Task: estimate the PBEsol result for In incorporated on the Pt sublattice in vacancy-ordered double perovskite PtCs2Br6 [Fm-3m] (sublattice concentration 1/4) (remark: doubtful).
Answer: net spin moment of the cell 0.475 μB and largest spin moment on one atom 0.031 μB

Task: estimate the PBE result for Ca incorporated on the Sr sublattice in NiSr2TeO6 [I4/m] (sublattice concentration 1/10) (remark: not the ground state).
Answer: net spin moment of the cell 10 μB and largest spin moment on one atom 1.551 μB

Q: What does WC give for a neutral P vacancy in wurtzite GaP [P63mc] (36-atom cell) (remark: doubtful)?
A: The net spin moment of the cell is 0.216 μB and the largest spin moment on one atom is 0.034 μB.

Q: What does PBE give for a neutral Si vacancy (site 2 of 2) in α-Si3N4 [P31c] (28-atom simulation cell) (remark: doubtful: the moment doesn't fit the electron count, so bands are partly filled on this k-mesh)?
A: The net spin moment of the cell is 1.5 μB and the largest spin moment on one atom is 0.234 μB.

Q: What does HSE06 give for I substituting for S in MgCo2S4 [Fd-3m] (1 in 16) (remark: doubtful)?
A: The net spin moment of the cell is 1.006 μB.

Task: estimate the LDA result for a neutral Nb-on-Ti antisite defect (site 2 of 2) in VNbTi2O8 [P1] (36-atom simulation cell) (remark: doubtful: the moment doesn't fit the electron count, so bands are partly filled on this k-mesh).
Answer: net spin moment of the cell 5.698 μB and largest spin moment on one atom 1.115 μB

Task: estimate the rev-vdW-DF2 result for In incorporated on the Pb sublattice (site 3 of 4) in ZnPb2O3 [P4mm] (with 25% indium).
Answer: net spin moment of the cell 0.972 μB and largest spin moment on one atom 0.258 μB

Q: What does PBEsol give for Ti incorporated on the Sc sublattice in InScN2 [R-3m] (sublattice concentration 1/7) (remark: doubtful: the moment doesn't fit the electron count, so bands are partly filled on this k-mesh)?
A: The net spin moment of the cell is 0.555 μB and the largest spin moment on one atom is 0.334 μB.

Task: estimate the r2SCAN result for a neutral Al-on-vanadium antisite defect in AlV2O4 [I41/amd] (28-atom simulation cell).
Answer: net spin moment of the cell 2.029 μB and largest spin moment on one atom 2.008 μB

Task: estimate the rev-vdW-DF2 result for a neutral N interstitial in BN [P-6m2] (36-atom simulation cell).
Answer: net spin moment of the cell 0.998 μB and largest spin moment on one atom 0.143 μB

Q: What does r2SCAN give for Cd incorporated on the Al sublattice in AlSc3N4 [R-3m] (sublattice concentration 1/4) (remark: doubtful: the moment doesn't fit the electron count, so bands are partly filled on this k-mesh)?
A: The net spin moment of the cell is 0.780 μB and the largest spin moment on one atom is 0.075 μB.

Q: What does r2SCAN give for a neutral B vacancy in cristobalite-type BPO4 [I-4] (30-atom simulation cell)?
A: The net spin moment of the cell is 3.001 μB and the largest spin moment on one atom is 0.534 μB.